When Co2Ni7 (P-31m, trigonal) is calculated with r²SCAN, the real part of the dielectric function at 633 nm is -12 and the dielectric loss factor ε″ at 633 nm wavelength is 23. We ran r²SCAN on Ti4CoGa3 (Pmm2) and found that its minimum titanium–cobalt bond distance d_min is 2.32 Å, its shortest Ga–Ga distance is 2.55 Å, its minimum cobalt–gallium bond distance d_min is 2.56 Å and its minimum titanium–gallium bond distance d_min is 2.62 Å. We ran r²SCAN on Rh2ZnGa (Fm-3m, cubic) and found that its N(EF) is 0.27 per eV per atom. We ran r²SCAN on TmTiGe (P4/nmm) and found that its local magnetic moment on Tm excluding 4f moments is -0.13 Bohr magnetons and its local magnetic moment on Ti excluding 4f moments is 0.71 Bohr magnetons. We ran r2SCAN+U+rVV10 on TlSnVBr6 (P312, trigonal) and found that its average Tl Bader charge is 0.72 e, its average Sn Bader charge is 1.37 e, its average V Bader charge is 1.44 e and its average Br Bader charge is -0.59 e. We ran r²SCAN on Pt2AgAu (R-3m, rhombohedral) and found that its hyperbolic spectral bandwidth Δ(ħω) is 0.00 eV and its mean interband ε″ (800–2500 nm) is 32. When AgMnSe2 (Pm) is calculated with r²SCAN, the heat of formation is -0.50 eV per atom. We ran r²SCAN on Ca3Pd3Zn (Cmcm, orthorhombic) and found that its bulk modulus K is 62 GPa. When ZrPd2Au (I4/mmm) is calculated with r²SCAN, the color coordinate L* is 78, the redness (a*) is 0.00, the b* coordinate in CIELAB colour space is -1 and the CIE 1976 a,b chroma is 1. When Sr3InP3 (Cmce, orthorhombic) is calculated with r2SCAN+rVV10, the mean Sr Bader volume is 20.7 Å3, the mean In Bader volume is 19.1 Å3 and the mean P Bader volume is 39.0 Å3. When Ba2Mg4InSi3 (P-4m2) is calculated with r²SCAN, the electron occupation of the 5p subshell per barium atom is 6.0, the centroid of the occupied Ba 5p PDOS (EF = 0) is -13.55 eV, the electron occupation of the 5s subshell per indium atom is 1.6, the centroid of the occupied In 5s PDOS (EF = 0) is -5.19 eV, the electron occupation of the 5p subshell per indium atom is 2.8 and the centroid of the occupied In 5p PDOS (EF = 0) is -2.02 eV. When Ca2Pt3AgAl4 (P-4m2, tetragonal) is calculated with r²SCAN, the plasma energy is 4.65 eV, the root mean square (RMS) electron velocity on the Fermi surface is 5.55 ×10⁵ m/s, the ρλ is 13.5 ×10⁻¹⁶ Ω m², the minimum plasma energy ħω_p is 3.61 eV, the plasma frequency along the direction where it is highest is 5.10 eV and the best-axis ρλ is 11.0 ×10⁻¹⁶ Ω m². When YNi2Zn2 (I4/mmm, tetragonal) is calculated with r²SCAN, the N(EF) is 0.51 per eV per atom. When YSc2Ru (P4/mmm, tetragonal) is calculated with r²SCAN, the reflectivity at 450 nm is 48 %, the reflectivity at 550 nm is 50 %, the reflectivity at 633 nm is 49 % and the reflectivity at 650 nm is 50 %. We ran r²SCAN on Fe6CN (R-3, rhombohedral) and found that its spontaneous magnetization is 2.05 T and its spin polarization P at the Fermi energy is -36 %. When Ta2NiSe6 (C2/m, monoclinic) is calculated with r2SCAN+rVV10, the volume per atom is 21.9 Å^3/atom. We ran r²SCAN on V3Fe8Al (P3m1, trigonal) and found that its shortest Fe–Fe distance is 2.35 Å, its minimum vanadium–iron bond distance d_min is 2.70 Å and its minimum iron–aluminum bond distance d_min is 2.76 Å. We ran r²SCAN on FeRh2Pt (Pmm2, orthorhombic) and found that its theoretical band gap is 0.00 eV. When TlInICl (R3m, rhombohedral) is calculated with r2SCAN+rVV10 shifted to the HSE06 gap, the theoretical blueshift of the absorption onset from the bandgap is 0.19 eV, the photon energy hν at the 10 per micron onset of direct absorption is 2.97 eV, the direct optical absorption coefficient α at λ = 589 nm is 0.46 per μm and the theoretical maximum power conversion efficiency of a 0.5 μm thick solar cell from direct absorption is 15.7 %. We ran r2SCAN+rVV10 on C15H15N3O5S (P-1) and found that its heat of formation is -0.31 eV per atom. When Nb8PdGe2Sb4 (I-42m, tetragonal) is calculated with r²SCAN, the shortest Ge–Ge distance is 2.52 Å, the minimum palladium–antimony bond distance d_min is 2.65 Å and the minimum niobium–germanium bond distance d_min is 2.69 Å. When zirconium nitride bromide (ZrNBr) (Pmmn, orthorhombic) is calculated with r2SCAN+rVV10, the hole effective mass along the a axis is 0.41 m0, the effective mass of holes in the b direction is 0.94 m0 and the hole eff. mass (c direction) is 11 m0. We ran r²SCAN on ScMnB4 (Pbam, orthorhombic) and found that its magnitude of CQ(Mn) is 42.1 MHz and its frequency of the uppermost Mn NQR line is 12.0 MHz. When BaCu2As2 (P4/mmm) is calculated with r²SCAN, the mean Ba Bader volume is 25.8 Å3, the mean Cu Bader volume is 14.8 Å3 and the mean As Bader volume is 24.7 Å3. When Ti2Co3 (I4/mmm, tetragonal) is calculated with r²SCAN, the Ti 3d projected DOS at the Fermi level (states/eV per Ti atom) is 0.60 and the Co 3d projected DOS at the Fermi level (states/eV per Co atom) is 0.41. When Ti5Ta4W2 (P-1) is calculated with r²SCAN, the density of states at the Fermi energy including spin-orbit interaction is 1.23 per eV per atom and the cohesive energy with SOC is 6.19 eV per atom. We ran r²SCAN on Sc11Ni4Al9 (Cmmm, orthorhombic) and found that its single-crystal elastic constant C44 is 71.8 GPa, its single-crystal elastic constant C55 is 77.3 GPa and its single-crystal elastic constant C66 is 59.7 GPa. We ran r²SCAN on TaSbO5 (C2/c, monoclinic) and found that its electron occupation of the 2p subshell per oxygen atom is 5.0 and its occupied O 2p band center relative to the valence band maximum is -2.92 eV. When Sr2Pt4AgGa3 (P-4m2, tetragonal) is calculated with r²SCAN, the volume per atom is 19.9 Å^3/atom. We ran HSE on TlCu2O4 (C2/c, monoclinic) and found that its theoretical minimum direct energy gap is 1.78 eV and its theoretical SOC-corrected band gap is 1.59 eV. When AgGaTeSe (Cc, monoclinic) is calculated with r2SCAN+rVV10, the principal component of the electric field gradient at the silver site is 3.83 ×10²¹ V/m², the (Vxx − Vyy)/Vzz at the Ag site is 0.18, the principal component of the electric field gradient at the gallium site is -0.179 ×10²¹ V/m², the (Vxx − Vyy)/Vzz at the Ga site is 0.47, the magnitude of CQ(Ga) is 0.739 MHz and the frequency of the uppermost Ga NQR line is 0.382 MHz. We ran r²SCAN on PbCrPaO6 (P312, trigonal) and found that its Cr-projected spin moment magnitude from a calculation with spin-orbit coupling is 2.39 Bohr magnetons.